Computed values

B12 O25 Zn8 [P$\bar{4}$3m] | DFT-PBEsol | total magnetic moment per atom: 0.0 μB/atom
Ni5CuGe3 [P63/mcm] | DFT (r2SCAN) | total magnetic moment per atom: 0.0 μB/atom